Calculated properties

Within DD-RSH-CAM, interstitial oxygen in cubic ordered Ga0.25Al0.75P (P-43m, No. 215) (an ordered alloy) is found to have a minimum O–P interatomic distance in charge state 0 of 1.57 angstrom and a minimum O–Al interatomic distance in charge state -2 of 1.82 angstrom. Interstitial O in Ga3AlP4 (P-43m) (an ordered alloy) was studied in DD-RSH-CAM, where its minimum O–P interatomic distance in charge state 0 equals 1.57 angstrom and its minimum O–Al interatomic distance in charge state -2 equals 1.83 angstrom.